First-principles data

| Compound | Space group | Case | Functional | Remark | Result |
|---|---|---|---|---|---|
| PbCdTe2 | R-3m | - | GGA-PBEsol | doubtful: the average over energy may be far from the value at the Fermi level itself, and can even change the other way | mean density of states in a window of roughly ±0.4 eV centred on E_F 0.162 states/eV per atom |
| Bi₃Pt₂Sb | R3̄ | - | PET-MAD-S 1.6 (machine-learned potential) | - | atomic volume 25 Å3/atom |
| TiGeSi | F222 | (110) surface, 6.4 Å film | RPBE | - | vacuum work function 4.5 eV |
| LaAu | Cmcm | (010) surface, 22.7 Å film | r²SCAN | - | vacuum work function 2.7 eV |